Computed values

Q: What does r2SCAN give for Al₂B₃P₄Sb (space group #160)?
A: The density is 3.351 g/cm³, the mean distance to the nearest neighbour is 2.117 Å, the lattice constant a is 3.574 Å, the lattice constant c is 44.62 Å and the mean distance from the Sb site to its 4 nearest neighbours is 2.235 Å.

Q: What does SevenNet-0+D3(BJ) (machine-learned potential) give for Sr6SnSiNF (space group F-43m)?
A: The shear modulus (Hill average) is 18.25 GPa, the Young's modulus (Hill average) is 46.61 GPa, the elastic constant C11 is 62.65 GPa, the elastic constant C12 is 20.88 GPa, the elastic constant C44 is 16.68 GPa and the Poisson's ratio (Hill average) is 0.277.

Task: estimate the r2SCAN result for CoAl₂ (space group #225) (remark: without LO-TO splitting).
Answer: top optical phonon 332 cm⁻¹

Task: estimate the r2SCAN result for cadmium metaarsenate (CdAs₂O₆) (space group #162).
Answer: energy of formation -1.45 eV per atom

Q: What does vdW-DF2 give for Au₂CS₃ (space group #11) (remark: doubtful: it relaxed to a cell whose proportions differ from the given one's by over 8%)?
A: The volume is 24.2 Å³ per atom.

Q: What does HSE06 give for TaNbAsN (space group #25) (remark: without LO-TO splitting)?
A: The top optical phonon is 529 cm⁻¹.

Q: What does HISS give for Ti₃WCo₂ (space group #123)?
A: The density of states within about 0.4 eV of the Fermi level is 0.529 states/eV per atom.

Task: estimate the TM result for SrCaRh₄Sn₄ (space group #65) (+3% uniaxial strain along [001]).
Answer: density of states within about 0.2 eV of the Fermi level 0.487 states/eV per atom